First-principles data

With PBEsol, we obtain for ScGaAl2N4 (space group P-42m) (+2.25% shear strain between [001] and [100]) (remark: doubtful) a harmonic mean of the directional hole effective masses of 2.232 m_e.

With PBEsol, we obtain for TaZrSi₂ (tantalum zirconium silicide) (space group R3̄m) (biaxially strained by -1% in the (0001) plane) a wavenumber of the lowest-lying optical phonon at the Brillouin zone centre (negative if imaginary) of 141.6 cm⁻¹.